{"compound": "monoclinic ZrO2", "space_group": "P21/c", "system": "N on O's site next to Nb on Zr's site, charge -1, spin 1/2, on the O site with 4 Zr at a mean 2.21 Å, about C1 symmetry, nucleus: Zr with 7 O at 2.05 to 2.28 Å, 3.43 Å from the atom with the most spin", "method": "HSE06", "remark": "not checked against measurements", "quadrupolar coupling constant of ⁹¹Zr [MHz]": -21.3, "asymmetry of the EFG tensor": 0.14}
{"compound": "HfZrO4", "space_group": "Pc", "system": "La on Hf's site next to N on O's site, polar orthorhombic phase, Hf and Zr in alternate (001) planes, charge +1, spin 1/2, on the O site with 2 Hf and 2 Zr at a mean 2.19 Å, about C1 symmetry, nucleus: Zr with 7 O at 2.00 to 2.38 Å and 1 N at 2.15 Å, 2.15 Å from the atom with the most spin", "method": "r2SCAN on HSE06 geometries", "remark": "this charge is never the stable one", "quadrupolar coupling constant of ⁹¹Zr [MHz]": 50.0, "net spin within the atom's Voronoi cell [electrons]": -0.007}